First-principles data

Fe3Ir4Be (P-3m1)
functional: DFT-r2SCAN
volume per atom: 13 A^3/atom